SrPt2Ge2 (space group No. 139) / r²SCAN / DOS at EF with SOC: 0.48 per eV per atom